First-principles data

According to PBEsol on r2SCAN geometries, Os migration by the interstitial mechanism in VN (space group P-6m2) (remark: not checked against measurements) has a migration energy in the (001) plane of 1.60 eV, a barrier to long-range 3D migration of 1.60 eV, a highest saddle-point energy along the Os diffusion path relative to bulk Os of 14.71 eV, a ΔE (true interstitial − most stable form, on a host atom's site) of 1.29 eV and an Em for the direct interstitial mechanism, solute never residing on a host site of 0.65 eV. At the PBEsol on r2SCAN geometries level, vacancy-assisted Cr migration in Ta2N (space group No. 162) (replacing tantalum, with a tantalum-site vacancy as its partner) (remark: not checked against measurements; activation energies built on it missed their lab check) shows a migration energy in the (001) plane of 3.17 eV, an upper limit on the migration energy for diffusion in all three dimensions of 3.76 eV and an energy of the highest solute–vacancy exchange transition state above the lowest-energy solute–vacancy pair of 3.17 eV. At the RPBE on r2SCAN geometries level, vacancy-assisted Os migration in NbSi2 (space group No. 180) (replacing niobium, with a niobium-site vacancy as its partner) (remark: not checked against measurements; an upper bound; activation energies built on it missed their lab check) shows a migration energy along [001] of 4.96 eV, an upper limit on the migration energy for diffusion in all three dimensions of 5.26 eV and an energy of the highest solute–vacancy exchange transition state above the lowest-energy solute–vacancy pair of 4.40 eV. According to RPBE on r2SCAN geometries, diffusion of interstitial Pt in TaN (space group No. 189) (remark: not checked against measurements) has a migration energy along [001] of 2.99 eV, an upper limit on the migration energy for diffusion in all three dimensions of 3.72 eV, a ΔE (true interstitial − most stable form, on a host atom's site) of 1.80 eV and an Em for the direct interstitial mechanism, solute never residing on a host site of 1.83 eV.